Compound	Space group	Case	Functional	Remark	Result
substitutional Mn on the Ni site at the Σ5(210)[001] symmetric tilt grain boundary of CsCl-type NiAl	-	with 5.45 solute atoms per square nanometre	PBEsol + Landauer transport	the same calculation in r2SCAN missed its lab check on pure metals' clean boundaries; the solute changed the boundary's structure; what a magnetic solute adds depends strongly on the functional; may not be converged	change in specific resistance relative to the clean grain boundary 0.091 fΩ m²; resistance–area product (RA) 0.874 fΩ m²; 1 − T̄ (T̄ = mean electron transmission probability) 47.2 %; Landauer conductance per unit area 0.5400 ×10¹⁵ S/m²
an antiparallel bilayer of GeI2 in AbC AcB stacking	-	sites lettered from the bottom, anions in capitals	rev-vdW-DF2	not checked against measurements	VBM relative to the vacuum level above -5.981 eV; conduction band minimum relative to the top vacuum level -3.945 eV
(110) surface of molybdenum, initially bare, with 7.2 sulfur atoms added per square nanometer	-	recoil ejection of MoS from the surface, MoS kicked as a unit along the outward surface normal, shared ligands included, bound by 10 Mo-Mo, 1 Mo-S and 3 S-Mo bonds, Mo 1.72 Å below the topmost atom, 0.84 nm² supercell, T = 0 K, one 11.58 eV recoil trajectory	r²SCAN molecular dynamics	-	out-of-plane translational kinetic energy of the MoS group at time 134.19 fs 1.80 eV; out-of-plane translational kinetic energy of the MoS group at time 167.7 fs 1.36 eV; out-of-plane translational kinetic energy of the MoS group at time 205.92 fs 1.07 eV; out-of-plane translational kinetic energy of the MoS group at time 244.14 fs 0.91 eV
sinoite (Si<sub>2</sub>N<sub>2</sub>O)	-	F<sub>O</sub>-V<sub>N</sub> associate, charge state -1, C1 symmetry	RPBE at r²SCAN's lattice	-	length of the defect's F-Si bond 1.701 angstrom
clean (100) surface of nickel	-	etch step CH3F(g) → CH3 (on 2 Ni) + F (on 2 Ni) (CH3F breaking its C-F bond), 0.96 nm² surface cell	transition-state theory on r²SCAN+rVV10	not checked against measurements; a lower path may exist	log10 r (r in s⁻¹ per free site) from the gas phase at 1 Torr, 25 °C -3.8; log10 r (r in s⁻¹ per free site) from the gas phase at 1 Torr, 250 °C -0.6; log10 r (r in s⁻¹ per free site) from the gas phase at 1 Torr, 600 °C 1.4; log10 of the unimolecular rate constant in s⁻¹ at 25 °C, adsorbed state to transition state -0.4; log10 of the unimolecular rate constant in s⁻¹ at 250 °C, adsorbed state to transition state 5.3; log10 of the unimolecular rate constant in s⁻¹ at 600 °C, adsorbed state to transition state 8.4
gaseous GeH2(AsH3)	-	name: (arsine)dihydridogermanium	G0W0@ωB97X-D3(BJ)//ωB97X-D3(BJ)	not checked against measurements	binding energy of occupied level 6, counted from the highest, with levels of like energy grouped 21.9 eV
gas-phase adduct of MoBr<sub>4</sub> with SiHCl<sub>3</sub> preceding the silylation step that forms Mo(SiCl<sub>3</sub>)Br<sub>3</sub> and HBr	-	2S+1 = 3	ωB97X-D3(BJ)	-	entropy relative to the separated reactants at 298 K and 1 bar -153.9 J/(mol K); internuclear distance R(Mo–Cl) of the additional bond between the two reactant fragments 2.73 angstrom; order of the additional molybdenum-chlorine bond between the two reacting species from Mayer analysis 0.33; Hirshfeld charge of the first reactant fragment -0.10 e; net spin population on the first reactant fragment 1.98
amorphous In-Ga-Zn oxide (In:Ga:Zn = 4:1:1)	-	48 In atoms, defect-free, quenched sample 7	HSE06 on r²SCAN geometries	such values missed their lab check, which had only other elements; a learned potential made the glass	site-averaged absolute value of C_Q for ¹¹⁵In (all In sites) 195 MHz; magnitude of the ¹¹⁵In quadrupole coupling constant C_Q averaged over the 6 atoms with 4 O nearest neighbors 218 MHz; magnitude of the ¹¹⁵In quadrupole coupling constant C_Q averaged over the 15 atoms with 5 O nearest neighbors 197 MHz; magnitude of the ¹¹⁵In quadrupole coupling constant C_Q averaged over the 26 atoms with 6 O nearest neighbors 186 MHz
interstitial F in amorphous Ga-Zn-O with an Ga/Zn atomic ratio of 5/1	-	site where it relaxes to a fluoride ion in the -1 charge state, F coordinated to Ga (1.96 Å) and Zn (2.23 Å), Fermi level at the CBM, relative to ½F<sub>2</sub>	HSE06 (relaxed in HSE06)	a learned potential made the glass; not checked against measurements; one site in one model	energy of formation for charge state -1 -3.77 eV
anatase TiO<sub>2</sub>	-	Y<sub>Ti</sub>-Y<sub>Ti</sub> associate, charge -1, spin 1/2, about C1 symmetry, nucleus: Y with 6 O at 2.09 to 2.37 Å, part of the defect, 2.37 Å from the atom with the most spin	hybrid DFT (HSE06)	the isotropic part lacks core polarization	⁸⁹Y hyperfine A-tensor eigenvalue of smallest magnitude 3.32 MHz; intermediate-magnitude principal value of the ⁸⁹Y hyperfine tensor 4.29 MHz; largest-magnitude principal value of the ⁸⁹Y hyperfine tensor 4.74 MHz
ordered Mg<sub>0.125</sub>Zn<sub>0.875</sub>Se	F-43m, no. 216	Ca<sub>Zn</sub>, alloy with ordered site occupancy, 4b crystallographic site with 4 adjacent selenium atoms, 2.47 Å away on average	DD-RSH-CAM	-	d<sub>min</sub>(Ca–Se), q = +2 2.77 angstrom; calcium displacement from the lattice site in the +2 charge state 1.89 angstrom; d<sub>min</sub>(Ca–Se), q = 0 2.73 angstrom; calcium displacement from the lattice site in the 0 charge state 0.02 angstrom
Zr_Mo with adjacent adsorbed H in monolayer 2H-MoTe<sub>2</sub> without substrate	-	-	hybrid DFT (HSE06)	the same atoms are lower as another defect; such sites, shapes and spins missed their lab check	Bader charge of the Zr atom in charge state 0 1.58 e; shortest H–Te bond length, charge state 0 1.85 angstrom; Bader charge of the H atom in charge state 0 -0.26 e; total spin magnetization for charge state -1 0.0 μ_B; shortest Zr–H bond length, charge state -1 1.98 angstrom; Bader charge of the Zr atom in charge state -1 1.57 e
the reaction Hf(N(CH3)2)3(Cp)* → Hf(N(CH3)2)2(Cp)* + N(CH3)2* on Hf/N-terminated HfN(100)	-	-	harmonic transition-state theory on RPBE//rev-vdW-DF2	only an estimate, as no saddle converged	log10 of the backward rate constant in site⁻¹ s⁻¹ at 300 °C and unit coverages -3.9; log10 of the reaction probability per incident gas molecule at 300 °C -18.7
initially adsorbate-free 4H-SiC(11-20) bearing 0.9 adsorbed HCl per nm²	-	1.07 nm² surface cell	RPBE//r²SCAN+rVV10	r2SCAN+rVV10 missed its lab check on level shifts	change in the vacuum level from the unmodified surface, with potentials aligned deep in the slab 0.08 eV
ZrO<sub>2</sub>:Sr (Pca2₁, 6.25% cation-site substitution, 3.12% of O sites vacant for charge balance)	-	(001) film, equibiaxial strain 0%, one SQS realization (Zr<sub>30</sub>Sr<sub>2</sub>O<sub>62</sub>), lowest unconstrained path found for polarization switching in 32 f.u.	DFT-LDA	not checked against measurements	ferroelectric switching barrier 24.5 meV per formula unit
wurtzite ZnO	-	Cu<sub>Zn</sub>-Si<sub>Zn</sub> associate, charge +2, spin 1/2, about C1 symmetry, nucleus: Si with 4 O at 1.64 to 1.67 Å, part of the defect, 3.54 Å from the atom with the most spin	PBEsol on HSE06 geometries	the isotropic part lacks core polarization	A<sub>iso</sub>(²⁹Si) 0.65 MHz; b(²⁹Si) (A∥ = a + 2b) -0.25 MHz
the first intermediate in the aqueous cleavage of the Ge-Ge bond of GeH2(GeH3)-GeH3 (a cluster model of germanium) by OH⁻	-	no further explicit waters, etchant at 1 mol/L, associative path; at this point: adduct	B3LYP-D4/C-PCM	-	interatomic distance r(Ge-Ge) for the bond to the departing group 2.437 angstrom; d(Ge–O) of the new bond 2.043 angstrom; entering group–reaction centre–leaving group bond angle 94 °
a-GaZnO (Ga:Zn = 2:1)	-	O atom (bonded to 2 Ga and 1 Zn; 3.12 Å from the defect) at an O vacancy (charge 0; the missing O was bonded to 2 Ga and 1 Zn; nearest metals Ga at 1.4 Å, Ga at 1.7 Å, Zn at 2.1 Å, Ga at 3.5 Å and Ga at 3.8 Å)	LAK on r²SCAN geometries	such values missed their lab check; a learned potential made the glass	oxygen-17 quadrupolar coupling C_Q 5.17 MHz
Si-Si bond cleavage in SiH(SiH<sub>3</sub>)<sub>2</sub>-SiH<sub>3</sub> (a cluster model of silicon) by OH⁻ in aqueous solution	-	4 added explicit waters, c(etchant) = 1 mol/L, along the associative path	DLPNO-CCSD(T)/CBS//B3LYP-D4 plus ωB97M-V/SMD solvation	this method missed its lab check	Gibbs energy of activation at 25 °C taken as the largest increase from the reactants or any preceding minimum 66.2 kJ mol⁻¹; log10 of the reaction rate per bond in 1/s from the Eyring equation at 25 °C with 1 M etchant 1.2
the reaction Rh(cod)(Cp)* + O* → Rh(cyclo[CH2CH2CHCHCH2CHCHCH])(Cp)* + OH* on Rh(211) precovered with 7.9 O per nm²	-	1.78 nm² cell, cod: 1,5-cyclooctadiene	optB88-vdW//rev-vdW-DF2	the same calculation in rev-vdW-DF2 missed its lab check on clean surfaces' barriers; the surface itself rearranges; the layer rearranges into a higher form than its reference, and a lower one may exist; an adsorbate's ring lies on the surface, and has nearly left its metal; the barrier may be too high, as the path starts above the reactants' lowest state	activation energy relative to the separately adsorbed reactants 0.93 eV
Ti<sub>48</sub>C<sub>12</sub>N<sub>40</sub> (amorphous)	-	generated by melt quenching	DFT (PBEsol)	some light atoms bonded to each other; a learned potential made the glass	C–C distance of closest approach 1.36 angstrom; closest C···N contact 1.37 angstrom; closest C···Ti contact 1.86 angstrom; N–N distance of closest approach 2.41 angstrom; closest N···Ti contact 1.86 angstrom; Ti–Ti distance of closest approach 2.58 angstrom
a-InGaZnO (In:Ga:Zn = 2:3:1)	-	O atom (bonded to 2 In and 1 Ga; 3.15 Å from the defect) at an O vacancy (charge 0; the missing O was bonded to 2 In and 2 Ga; nearest metals Ga at 1.7 Å, In at 1.9 Å, Ga at 2.6 Å, In at 2.7 Å and Ga at 3.6 Å)	HSE06 on r²SCAN geometries	such values missed their lab check; a learned potential made the glass	oxygen-17 quadrupolar coupling C_Q 5.11 MHz
HF-assisted oxidation of Si(OSiH<sub>3</sub>)(SiH<sub>3</sub>)<sub>2</sub>-H at its Si-H bond by H<sub>2</sub>O<sub>2</sub> in aqueous solution (Si native oxide cluster model)	-	1 mol dm⁻³ preassociated etchant, 3 further water molecules treated explicitly, oxidation in more than one elementary step	ωB97M-V/C-PCM//B3LYP-D4	this method missed its lab check	Gibbs energy of activation at 25 °C taken as the largest increase from the reactants or any preceding minimum 122.5 kJ mol⁻¹; per-bond log10 TST rate (rate in s⁻¹) for 1 M preassociated etchant at T = 25 °C -8.7
Mg-doped InAlP<sub>2</sub> (P-4m2, 1.4×10²¹ cm⁻³, 12.5% of Al sites substituted)	-	ordered alloy, periodically repeated neutral dopants, lattice constants fixed at the undoped r2SCAN values, no SOC	DFT (r2SCAN)	not checked against measurements	E<sub>V</sub> − E<sub>F</sub> 0.255 eV; energy difference between the conduction band edge and the Fermi level (E<sub>c</sub> − E<sub>F</sub>) 2.192 eV